Calculated properties

[PBEsol] Bi₂ZnBa₂ in Ibam: density = 6.92 g/cm³
[r2SCAN+rVV10] Pb3Te2Se in P-3m1: density = 8.18 g/cm³, energy above competing phases = 7 meV/atom, cohesive energy = 3.38 eV/atom
[r2SCAN+D4] Cu₂Li₄S₃ in Fmmm: density = 2.89 g/cm³, energy above competing phases = 43 meV/atom
[r2SCAN+rVV10] MgKP in P6₃/mmc: density = 1.93 g/cm³, cohesive energy = 2.75 eV/atom
[r2SCAN+rVV10] Hg₃Rb₂Se₄ in P1̄: density = 6.65 g/cm³, energy above competing phases = 12 meV/atom, cohesive energy = 2.34 eV/atom
[r²SCAN] NiSi₃P₄ in I4̄2m: density = 3.20 g/cm³, energy above competing phases = -14 meV/atom, cohesive energy = 4.32 eV/atom
[optB86b-vdW] PbTl₂O₂ in R3̄m: density = 10.17 g/cm³, energy above competing phases = 60 meV/atom
[r2SCAN+rVV10] PbIBr in Pnma: density = 7.00 g/cm³, energy above competing phases = 6 meV/atom, cohesive energy = 2.90 eV/atom
[r²SCAN] ScReC2 in R3m: density = 9.74 g/cm³, energy above competing phases = 60 meV/atom, cohesive energy = 7.09 eV/atom, states at Fermi level = 0.05 per eV per atom
[r²SCAN] TaVO5 in Pnma: density = 4.50 g/cm³, energy above competing phases = -39 meV/atom, cohesive energy = 6.67 eV/atom
[HSE06] Mg2Ti3B2O4 in P-6m2: density = 4.61 g/cm³
[r²SCAN] BeCu₃P₂ in P4̄m2: density = 5.56 g/cm³, energy above competing phases = 55 meV/atom, cohesive energy = 3.85 eV/atom, states at Fermi level = 0.33 per eV per atom
[r²SCAN] LiSrCO₃F in P6̄: density = 3.51 g/cm³, energy above competing phases = 53 meV/atom, cohesive energy = 5.53 eV/atom
[r2SCAN+rVV10] SnLa₂ in I4/mcm: density = 6.37 g/cm³, energy above competing phases = 66 meV/atom, cohesive energy = 4.66 eV/atom, states at Fermi level = 0.70 per eV per atom
[r²SCAN] ThCr2Si2-type Pd₂LaAs₂: density = 8.51 g/cm³, energy above competing phases = 24 meV/atom, cohesive energy = 4.56 eV/atom, states at Fermi level = 0.30 per eV per atom
[r2SCAN+rVV10] HfAlGaS₅ in P3̄m1: density = 4.32 g/cm³, energy above competing phases = 19 meV/atom, cohesive energy = 4.91 eV/atom
[r2SCAN+rVV10] tetragonal GeAs: density = 6.09 g/cm³, energy above competing phases = 118 meV/atom, cohesive energy = 3.50 eV/atom, states at Fermi level = 0.23 per eV per atom; vs experimental value: density 6.1 g/cm³ (tetragonal high-pressure phase (distorted NaCl), quenched, X-ray density)
[r²SCAN] Ru₂YP₂ in I4/mmm: density = 7.54 g/cm³, energy above competing phases = -26 meV/atom, cohesive energy = 5.83 eV/atom, states at Fermi level = 0.38 per eV per atom
[r²SCAN] MgPd₆BBi in P4₂/mmc: density = 10.52 g/cm³, cohesive energy = 4.27 eV/atom, states at Fermi level = 0.44 per eV per atom
[r2SCAN+rVV10] ZrLu₂Sb₂ in Pnma: density = 8.88 g/cm³, energy above competing phases = 130 meV/atom, cohesive energy = 5.03 eV/atom, states at Fermi level = 0.66 per eV per atom
[r²SCAN] Hf₂O in P3̄m1: density = 13.57 g/cm³, energy above competing phases = 78 meV/atom, states at Fermi level = 0.22 per eV per atom
[r²SCAN] Li6AuZn in Fm-3m: density = 3.96 g/cm³, energy above competing phases = 52 meV/atom, cohesive energy = 2.00 eV/atom, states at Fermi level = 0.34 per eV per atom
[r²SCAN] PtAs2 in Pa-3: density = 10.56 g/cm³, cohesive energy = 4.40 eV/atom; vs experimental value: density 10.6 g/cm³ (sperrylite, natural mineral)
[r²SCAN] Rh5GaSn2 in I4/mcm, no spin: density = 10.96 g/cm³, cohesive energy = 4.90 eV/atom, states at Fermi level = 0.829 per eV per atom